| compound | case | theory | remark | polar displacement of the metals along the metal-oxygen chain axis at s = 0.04 Å [Å] | polar displacement of the metals along the metal-oxygen chain axis at s = 0.1 Å [Å] | polar displacement of the metals along the metal-oxygen chain axis at s = 0.15 Å [Å] | polar displacement of the metals along the metal-oxygen chain axis at s = 0.22 Å [Å] | polar displacement of the metals along the metal-oxygen chain axis at s = 0.27 Å [Å] |
|---|---|---|---|---|---|---|---|---|
| monolayer NbOCl2 in the NbOI2 structure | at -2% strain along the halogen-bridged axis with the other axis held, uniform polarization reversal at fixed lattice, s is the path length over all atoms | r²SCAN+rVV10 | not checked against measurements | 0.11 | 0.09 | 0.05 | 0.01 | 0.00 |